{"formula": "tetragonal Y8InS4", "sg": "I4/m", "xc": "r²SCAN+rVV10", "average volume of yttrium atoms by Bader partitioning [Å^3]": 22.2, "average volume of indium atoms by Bader partitioning [Å^3]": 46.2, "average volume of sulfur atoms by Bader partitioning [Å^3]": 26.0}
{"formula": "triclinic CsPb2MnCl8", "sg": "P-1", "xc": "r²SCAN+U+rVV10", "average volume of cesium atoms by Bader partitioning [Å^3]": 35.9, "average volume of lead atoms by Bader partitioning [Å^3]": 25.1, "average volume of manganese atoms by Bader partitioning [Å^3]": 9.5, "average volume of chlorine atoms by Bader partitioning [Å^3]": 30.8}